{"formula": "a-Hf33.33O66.67 (at.%)", "case": "O vacancy, site average", "xc": "hybrid DFT (HSE06)", "remark": "this method failed its lab check; a learned potential made the glass", "defect U_eff, charge state +1 [eV]": -0.28, "defect U_eff, charge state 0 [eV]": 0.80, "defect U_eff, charge state -1 [eV]": -0.01}
{"formula": "amorphous Si49H40N11 at 1.806 g/cm³", "xc": "r²SCAN+rVV10", "remark": "a learned potential made the glass", "vibrational specific heat (harmonic, T = 100 K) [kJ/(kg K)]": 0.327, "vibrational specific heat (harmonic, T = 150 K) [kJ/(kg K)]": 0.510, "vibrational specific heat (harmonic, T = 200 K) [kJ/(kg K)]": 0.669, "vibrational specific heat (harmonic, T = 250 K) [kJ/(kg K)]": 0.800, "vibrational specific heat (harmonic, T = 300 K) [kJ/(kg K)]": 0.906, "vibrational specific heat (harmonic, T = 400 K) [kJ/(kg K)]": 1.06}
{"formula": "a-(SiO2)0.81(Al2O3)0.107(P2O5)0.083", "xc": "r²SCAN+rVV10", "remark": "a learned potential made the glass", "vibrational specific heat (harmonic, T = 100 K) [kJ/(kg K)]": 0.264, "vibrational specific heat (harmonic, T = 150 K) [kJ/(kg K)]": 0.415, "vibrational specific heat (harmonic, T = 200 K) [kJ/(kg K)]": 0.542, "vibrational specific heat (harmonic, T = 250 K) [kJ/(kg K)]": 0.649, "vibrational specific heat (harmonic, T = 300 K) [kJ/(kg K)]": 0.739, "vibrational specific heat (harmonic, T = 400 K) [kJ/(kg K)]": 0.877}
{"formula": "amorphous Al62Hf38 oxynitride with 12% N", "xc": "r²SCAN with HSE06's shift", "remark": "a learned potential made the glass", "calculated Tauc band gap [eV]": 4.677, "index of refraction at 633 nm": 1.947}